DFT results

HSE06 run on paratellurite (tellurium(IV) oxide), calcium-on-tellurium substitution (Ca_Te), on 1 of 8 sublattice sites (remark: doubtful: it includes the strain energy of another functional's geometry) finished: substitution energy E_sub = -3.59 eV
PBEsol run on thallic fluoride [Pnma], (010) slab, film thickness 3.5 Å finished: E_surf = 0.18 J/m^2
r²SCAN run on Bi3La7N2 [I4/mmm], neutral vacant lanthanum site (Va_La) (site 3 of 3), simulation box of 24 atoms finished: N(E) within ~0.4 eV of EF = 0.684 states/eV per atom
PBEsol run on HgK2Te2 [C2/m], (110) slab, film thickness 14.6 Å finished: E_surf = 0.18 J/m^2